Simulation summary

We ran ωB97M-V//r2SCAN+rVV10 on the ligand transfer F* + Al(CH3)3 → CH3* + AlF(CH3)2, which hands CH3 to a top Al atom (originally bonded to 5 F) on (11-20) face of alpha-AlF3 (1.39 nm² supercell) (remark: r2SCAN+rVV10 missed its lab check on barriers; a higher saddle may lie on the way; a more strongly bound state lies off this path) and found that its overall activation barrier including product desorption (maximum energy increase from any state to a subsequent one) is 1.81 eV.

We ran r2SCAN on an O atom (bonded to 4 Zn at 1.95 to 2.09 Å) in Ga-Zn-O in the amorphous phase (Ga:Zn at. ratio 1:5) (defect-free, melt-quenched sample 3) (remark: such values missed their lab check; a learned potential made the glass) and found that its oxygen-17 quadrupolar coupling C_Q is 3.02 MHz and its electric field gradient asymmetry parameter is 0.52.

We ran r2SCAN on an O atom (bonded to 2 In and 1 Ga; 3.04 Å from the defect) at an O vacancy holding one H (charge -1; as H on metal; the missing O was bonded to 1 In and 3 Ga; nearest metals In at 1.5 Å, Ga at 1.7 Å, Ga at 2.1 Å, Ga at 2.7 Å and Ga at 3.0 Å) in In-Ga-O in the amorphous phase (In:Ga at. ratio 1:1) (remark: such values missed their lab check; a learned potential made the glass; metals trap two of the electrons, and in HSE06 such forms are almost never as stable as charge +1; includes a lasting rearrangement of the glass) and found that its oxygen-17 quadrupolar coupling C_Q is 6.03 MHz and its electric field gradient asymmetry parameter is 0.41.

When c-C(CH3)CCCHCH(O)/Ir(100) is calculated with optB88-vdW//rev-vdW-DF2 (remark: the same calculation in rev-vdW-DF2 missed its lab check), the energy of formation from CH4(g), H2O(g) and H2(g) is 5.92 eV.

We ran HSE06 on r2SCAN geometries on a Zn atom (bonded to 4 O at 1.97 to 2.08 Å) in Ga-Zn-O in the amorphous phase (Ga:Zn at. ratio 1:1) (defect-free, melt-quenched sample 7) (remark: such values missed their lab check; a learned potential made the glass) and found that its C_Q(⁶⁷Zn) is 26.0 MHz.

When a bilayer of PtSSe (Se-Pt-S from the bottom) on H-MoTe2 midway between AbA BcA and AbA CaB stacking (stacking listed bottom to top, anions in uppercase, layers strained to a common in-plane lattice constant) is calculated with HSE06-D3(BJ) on r2SCAN+rVV10 geometries (remark: not checked against measurements), the electrostatic potential jump from the vacuum below to the vacuum above is -855.8 mV.

We ran rev-vdW-DF2 on SiHCl2 adsorbed on Si-terminated Mo3Si(110) precovered with 17.0 O per nm² (supercell area of 1.35 nm²) (remark: the surface itself rearranges; the layer has a lower arrangement that the search missed; the search may have missed a lower arrangement of the layer; may include a further rebuilding of the surface) and found that its q_ads (Bader) is 0.17 e, its work-function difference between the surface with and without the adsorbate is -0.26 eV and its highest harmonic vibrational frequency of the adsorbate is 2180 cm^-1.

When GaMe3 adsorbed on GaAs(100)-(2×2), ending in As-S pairs (adsorbed without dissociation, 0.78/nm²) is calculated with r2SCAN+rVV10 (remark: at best metastable, as a reacted form is lower in r2SCAN+rVV10), the shortest interfacial Ga-S bond, adsorbate Ga to substrate S is 2.69 Å and the largest change in d(Ga–C) from the free to the adsorbed molecule is 0.023 Å.

We ran r2SCAN+rVV10 on (Zn, Zr) co-doped layered hexagonal GaN with 8.33% Zn and 8.33% Zr on the cation sites, layers held flat (epitaxially strained to the (0001) plane of the wurtzite phase at +2% biaxial strain, single Ga40Zn4Zr4N48 SQS) and found that its effective coordination number around Ga is 3.3, its average bond length of Ga is 1.903 Å, its effective coordination number around Zn is 3.1, its average bond length of Zn is 1.962 Å, its effective coordination number around Zr is 4.1 and its average bond length of Zr is 2.061 Å.

We ran ωB97X-D3(BJ) on the post-reactive complex in the gas-phase abstraction reaction of O atoms with AlH(CH3)2 to give AlH(CH2)(CH3) and OH (spin triplet) and found that its entropy relative to the separated reactants at 298 K and 1 bar is -93.7 J/(mol K), its aluminum–oxygen interatomic distance for the additional bond joining the reactants is 1.72 Å, its MBO(Al–O) for the additional bond between reactants 1 and 2 is 1.16, its total Hirshfeld charge of the reactant 1 fragment is 0.42 e and its sum of atomic spin populations over the first reactant is 1.96.

We ran HSE06-D3(BJ)//r2SCAN+rVV10 on the reaction GeH3Cl(g) → GeH3* + Cl* (dissociative adsorption) at the two atoms of one dimer (bare Ge and bare Ge) on otherwise H-covered Ge(001)-2×1 (2.56 nm² cell) (remark: not checked against measurements) and found that its energy of adsorption before reaction, with negative values for bound states is -0.76 eV and its reaction energy with the separated reactants as the zero of energy, to the product is -2.15 eV.

We ran r2SCAN molecular dynamics on the recoil ejection of H2O from the surface of fluorinated monoclinic HfO2(001), with 7.6 bridging F per nm², then modified (added HF: 5.7 per nm²) (1.552 eV center-of-mass recoil of H2O along the outward normal, with its O atom 0.31 Å below the highest atom and 1 O-Hf bond to the substrate, cell area 1.06 nm², T = 0 K, one trajectory) (remark: may be off, as the trajectory didn't conserve energy well) and found that its peak restoring force F_max on H2O is 1.09 eV/Å, its Δz of H2O at F_max is 0.46 Å, its angle of departure from the surface normal as the recoiling H2O comes clear is 8 degrees, its in-plane centre-of-mass kinetic energy of the H2O group as it comes free is 0.01 eV, its kinetic part of the H2O rovibrational energy at escape is 0.00 eV and its kinetic energy of the substrate when the H2O group clears the surface is 0.22 eV.

When Sc-doped antipolar orthorhombic Pbca HfO2 with 6.25% Sc on the cation sites and 1.56% charge-compensating O vacancies on the O sites (polar-phase (001) in-plane lattice, ε∥ = +3%, this phase in its lowest-energy epitaxial orientation, single quasirandom Hf30Sc2O63 supercell) is calculated with r2SCAN+rVV10, the Bader charge of Sc (average) is 2.12 e, the Bader charge of Hf (average) is 2.73 e and the Bader charge of O (average) is -1.37 e.

We ran HSE06 on F on C's site next to Sc on Si's site in 4H-SiC (P63mc) (4H polytype, charge -1, spin 1/2, on the hexagonal site of Si and the quasi-cubic site of C, about Cs symmetry, nucleus: Si with 4 C at 1.88 to 1.90 Å, 5.18 Å from the atom with the most spin, mean of 2 alike) (remark: the isotropic part lacks core polarization) and found that its ²⁹Si HFC Axx (principal value of smallest magnitude) is -26.1 MHz, its intermediate-magnitude principal value of the ²⁹Si hyperfine tensor is -27.1 MHz and its largest-magnitude principal value of the ²⁹Si hyperfine tensor is -32.7 MHz.

When a Si dangling bond (backed by two Si and one Ge, a model of the Pb1 centre) near the interface of SiO2 on Si0.5Ge0.5(001) strained to Si (1.0 Å into the Si0.5Ge0.5 from interface 1, total charge 0, reaction: Si• + HCl → Si-Cl + H) is calculated with LC-ωPBE (remark: one path at one site in one model; not checked against measurements), the formation energy of the initial state from the neutral dangling bond and gas-phase HCl is 0.22 eV, the final-state energy relative to the isolated neutral dangling bond and gas-phase HCl is 1.43 eV and the energy of the separated products relative to the separated reactants is 1.40 eV.

We ran DD-r2SCAN on Hf-site Rh (RhHf) in ordered Hf0.5Zr0.5O2 (Pc) (total spin moment of 2 μB in the +1 charge state and 1 μB in the 0 charge state) (remark: such values missed their lab check) and found that its vertical emission energy for radiative electron capture at charge state +1 is 3.88 eV and its vertical excitation energy from the defect level to the CBM, initial charge state 0 is 5.85 eV.